First-principles data

According to r²SCAN, Y3LuNi4Sb4 (P-43m, No. 215) has a volumetric mass density of 7.709 g/cm3, an average nearest-neighbor distance of 2.721 Å, an a-axis lattice constant of 6.305 Å, a mean interatomic distance between yttrium and its 4 nearest neighbouring atoms of 2.739 Å and a mean interatomic distance between lutetium and its 4 nearest neighbouring atoms of 2.703 Å.
At the r²SCAN+rVV10 level, Al3BN4 (R3m, No. 160) shows a V/N of 9.3 Å³ per atom.
According to r²SCAN, ZrNi2P2 (I4/mmm, No. 139) (+1% biaxial strain parallel to (100)) has a lowest optical-branch frequency at the BZ center (negative for an imaginary mode) of 143.2 cm-1.
According to GGA-PBEsol, Ba2SbCl (R-3m, No. 166) has a Debye temperature ΘD from the average sound velocity of 163.6 K.